DFT results

HSEsol gives CsCd4P3 in P4/mmm a V/N of 25.3 A^3/atom.
GGA-PBE gives Tm2Zr3Pd10Sn5 in R-3m a V/N of 18.7 A^3/atom.
r2SCAN0 predicts that RbTlSr2F6 in Fm-3m has a computed minimum direct energy gap of 7.82 eV, a crystal density of 4.62 g/cc and a formation energy ΔE_cp relative to the most competing phases of 117 meV atom⁻¹.
r²SCAN gives AgReO4 in I41/amd a ΔH_f of -1.37 eV per atom. In the lab, AgReO4 (I41/a) shows a formation enthalpy of -736.38 kJ/mol.
r²SCAN predicts that TeO2 in Fdd2 has a crystal density of 5.53 g/cc, a formation energy ΔE_cp relative to the most competing phases of 14 meV atom⁻¹ and an atomization energy per atom of 3.69 eV per atom. As measured, TeO2 (P41212) has a cohesive energy of 3.57 eV per atom (heats of formation). As measured, TeO2 (phase not stated) has a density of 5.91 g/cm³ (one of two forms listed, form not named).
HSE gives Ra2SbSe in C2/m a computed band-gap energy of 0.58 eV.
r2SCAN+rVV10 gives Th2O3Se in P4/nmm a ΔH_f of -3.76 eV per atom.
r2SCAN0 gives Rb2NaTmCl6 in Fm-3m (remark: 4f levels left out) a computed minimum direct energy gap of 7.62 eV.
GGA-PBE gives Sm3Pd2Sn3 in Cmcm (remark: 4f moments left out) a net magnetic moment μ of 0.00 Bohr magnetons per atom.
r²SCAN predicts that Mg2Au4ZnPb in P63/mmc has a crystal density of 12.17 g/cc, a formation energy ΔE_cp relative to the most competing phases of 42 meV atom⁻¹, an atomization energy per atom of 3.03 eV per atom and an electronic DOS g(E_F) of 0.27 per eV per atom.
r2SCAN+U gives BaMn3O4 in Cm a ΔH_f of -2.13 eV per atom.
r2SCAN with independent particles and HSE06's gap predicts that Tl2Cu2SnS4 in Ibam (gap: HSE06, wavelength: 589, thickness: 500) has an ε_∞ (IPA) of 8.17.
HSEsol predicts that CsTlWO4 in Cm has a computed minimum direct energy gap of 4.80 eV, a computed E_g (with SOC) of 4.48 eV, a crystal density of 6.43 g/cc and a formation energy ΔE_cp relative to the most competing phases of -5 meV atom⁻¹.
r²SCAN predicts that GdNi2Si2 in I4/mmm has a crystal density of 7.33 g/cc, an atomization energy per atom of 5.37 eV per atom and an electronic DOS g(E_F) of 0.62 per eV per atom.
r²SCAN gives Sc2Ga3 in Fdd2 a ΔH_f of -0.64 eV per atom.
r²SCAN predicts that Bi2CuO4 in Pnnm has a net magnetic moment μ of 0.00 Bohr magnetons per atom.